First-principles data

one Sc atom on free-standing monolayer 1H-WS2 with O in place of one S of the upper face, where it lands from below by r²SCAN+rVV10 → Bader charge of Sc 1.06 e, Hirshfeld atomic spin moment, Sc 1.52 Bohr magnetons, net magnetic moment (spin) 3 Bohr magnetons, d$_{min}$(Sc–S) 2.53 Å, d$_{min}$(Sc–W) 3.32 Å
monoclinic HfO2 [P21/c], Sc on Hf's site next to interstitial Li, charge 0, atom: Sc with 7 O at 2.07 to 2.37 Å and 1 Li at 2.36 Å, part of the defect by r²SCAN → net Bader charge on Sc in the ground state 2.07 e